Calculated properties

[DFT (r2SCAN)] amorphous Ga-Zn oxide (Ga:Zn = 2:1), O atom (bonded to 2 Ga and 1 Zn; to 3 Ga and 1 Zn without the defect; 2.90 Å from the defect) at an O vacancy (charge +2; the missing O was bonded to 3 Ga; nearest metals Ga at 2.7 Å, Ga at 2.7 Å, Ga at 3.3 Å, Zn at 3.3 Å and Ga at 3.3 Å) (remark: such values missed their lab check; a learned potential made the glass): quadrupole coupling C_Q of ¹⁷O = -4.23 MHz, field-gradient asymmetry η = 0.60
[r2SCAN ΔSCF on r2SCAN+rVV10 geometries] clean NiAl(110) surface, C atom (bonded to 3 H and N; one of 8 alike) of intact adsorbed Zr(NMe2)4, surface coverage 1.08 nm⁻² (remark: not checked against measurements): core-level C 1s binding-energy shift (relative to C bonded to 3 H and N in gaseous Zr(NMe2)4, a mean over 8 such atoms, after adding the adsorbate-free surface's work function) = -0.73 eV, initial-state part of the C 1s shift (relative to C bonded to 3 H and N in gaseous Zr(NMe2)4, a mean over 8 such atoms, after adding the adsorbate-free surface's work function) = 1.18 eV, final-state (screening) part of the C 1s shift (relative to C bonded to 3 H and N in gaseous Zr(NMe2)4, a mean over 8 such atoms, after adding the adsorbate-free surface's work function) = -1.91 eV
[PBEsol on HSE06 geometries] β-Si₃N₄, P–Mg defect pair (P_Si–Mg_Si), charge +1, spin 1, about C1 symmetry, nucleus: N with 2 Si at 1.74 Å and 1 Mg at 1.98 Å, with the most spin: isotropic ¹⁴N hyperfine coupling a = 6.75 MHz, axial ¹⁴N hyperfine coupling b (A∥ = a + 2b) = 12.7 MHz, quadrupole coupling eQVzz/h of ¹⁴N = 3.28 MHz, net spin on the atom (in its Voronoi cell) = 0.533 electrons
[PBEsol ΔSCF on r2SCAN geometries] hexagonal La₂O₃, vacancy–Y defect pair (Va_O–Y_La), charge -2, on the O site with 6 La at 2.73 Å, atom: O with 1 Y at 2.35 Å and 3 La at 2.36 to 2.50 Å, 2.3 Å from the defect (remark: such values missed their lab check; less sure, as charge may have moved towards the hole): core-level O 1s binding-energy shift (relative to the same site in the perfect crystal) = -0.35 eV, core-level O 1s binding-energy shift (relative to the mean over O's sites in the perfect crystal) = -0.22 eV
[HSE06 (partly with r2SCAN force constants) + T-matrix and Boltzmann transport] 4H-SiC (space group P63mc), Ru on Si's site, 4H polytype, hexagonal (h) Si site, charge +1, 1 unpaired electron, no free-carrier scattering, averaged over directions (remark: the same calculation in r2SCAN missed its lab check on dopants that give free carriers; the defect's scattering is probably a little low; leaves out scattering by the defect's spin or reorientation; rough, as its electronic state depends on the k-points; the force constants are rough): threshold defect concentration (lowering the lattice thermal conductivity at 300 K by 10%) = 1.2e+18 cm⁻³, threshold defect concentration (lowering the lattice thermal conductivity at 300 K by 50%) = 4.1e+19 cm⁻³
[PBEsol ΔSCF on r2SCAN+rVV10 geometries] NiSi(010) (clean surface, Pnma indexing, b = shortest axis), C atom (bonded to O and Co, and to Si of the surface) of intact adsorbed dicobalt hexacarbonyl tert-butylacetylene, surface coverage 0.44 nm⁻² (remark: not checked against measurements; the thin slab distorts; the surface is metastable, as it has a lower form; partly dissociated, with a bond stretched by over 18%; a bond of the surface opens): core-level C 1s binding-energy shift (relative to C bonded to O and Co in gaseous CCTBA, a mean over 6 such atoms, after adding the adsorbate-free surface's work function) = -3.12 eV
[a mean-field microkinetic model on r2SCAN+rVV10//rev-vdW-DF2 (worse than guessing on published processes)] Cu grown by thermal ALD on Cu(111) from Cu(dmap)2/HCOOH, doses: 10 Pa for 2 s then 100 Pa for 10 s, with 5 s purges, dmap: 1-dimethylamino-2-propoxide (remark: this model missed its lab check; deposition by the precursor itself is probably false at low temperatures; the precursor already loosens a ligand as it lands; the model has no sink for the precursor's carbon, so any that stays limits growth; unlimited, CVD-like growth from an endless supply of gas, with solid C favoured): net Cu growth per cycle (400 °C) = 120000 atoms/nm²
[hybrid DFT (HSE06)] rock-salt MgO, N–Ga defect pair (N_O–Ga_Mg), charge +1, spin 1/2, about C2v symmetry, nucleus: O with 1 Ga at 2.06 Å and 5 Mg at 2.11 to 2.18 Å, 2.88 Å from the atom with the most spin, mean of 4 alike: principal ¹⁷O hyperfine value (smallest in size) = 1.74 MHz, principal ¹⁷O hyperfine value (middle in size) = 1.83 MHz, principal ¹⁷O hyperfine value (largest in size) = -4.56 MHz, core-polarization part of the isotropic ¹⁷O hyperfine coupling = 1.41 MHz
[HISS] a regular Si atom (as a self-trapping site) near the interface of SiO2 on Si(001) (model 3), 3.4 Å into the amorphous SiO2 from interface 2, at a site bonded to 4 O, Fermi level at the VBM of Si (remark: one site in one model; not checked against measurements): formation energy from the neutral site as built (charge 0) = 0.00 eV
[PBEsol ΔSCF on r2SCAN+rVV10 geometries] bare (101) surface of anatase TiO₂, surface Ti atom (bonded to 5 O; 4.5 Å below the adsorbate-free surface's top heavy atom) beside reacted XeF2 (split into Xe (with no bond to the surface) and 2 × F (on Ti)), surface coverage 0.86 nm⁻² (remark: its lab check passed, but had no case like this; other products may be lower; less sure for a transition metal in a compound): core-level Ti 2p3/2 binding-energy shift (relative to the substrate's own line) = -0.18 eV
[optB88-vdW//rev-vdW-DF2] SiH3Cl adsorbed on Si-terminated NiSi2(111) precovered with 7.8 CO per nm², 1.15 nm² cell (remark: the same calculation in rev-vdW-DF2 missed its lab check on clean surfaces; the surface itself rearranges; the layer rearranges into a lower form than its reference; an adsorbed state may be short-lived; the layer has a lower arrangement that the search missed; the layer is metastable): adsorption energy (negative if bound) = -0.49 eV, change in adsorption energy from the clean surface (positive if weaker) = -0.13 eV
[RPBE] pseudomorphic V on bare cubic TaN(100) (remark: the same calculation in r2SCAN+rVV10 missed its lab check on wetting; depends on the slab's thickness, as the crystal is unstable; a layer relaxed to another structure in this method; a soft, vacancy-free slab, unlike the real crystal): energy per atom to add monolayer 1 from the unstrained bulk metal (negative if it wets) = 0.56 eV, change in surface energy from the first monolayer, against the bulk metal = 0.93 J/m², binding energy per atom of the first monolayer against free atoms (positive if bound) = 4.28 eV